Computed values

| formula | symmetry | method | absorption of a small sphere in water (400 to 700 nm) [μm²/μm³] | absorption of a small sphere in water (700 to 1350 nm) [μm²/μm³] |
|---|---|---|---|---|
| BaSrNi4Si2 | P-6m2 | r2SCAN meta-GGA | 26 | 6.6 |
| Pt$_{3}$Bi$_{2}$ | Ibam | r2SCAN meta-GGA | 15 | 4.6 |
| BaCu$_{3}$Al$_{2}$ | Cmcm | r2SCAN meta-GGA | 18 | 6.3 |
| Y2MgPt4Ga3 | P-4m2 | r2SCAN meta-GGA | 25 | 5.4 |
| BaCa$_{2}$MgZn$_{4}$ | R$\bar{3}$m | r2SCAN meta-GGA | 30 | 4.8 |
| tetragonal Ga2Pd2Sm | I4/mmm, tetragonal | r2SCAN meta-GGA | 32 | 4.1 |
| Zr2NiRu | P4/mmm | r2SCAN meta-GGA | 13 | 5.5 |
| Au$_{4}$Be$_{3}$ | I4/mmm | r2SCAN meta-GGA | 22 | 2.7 |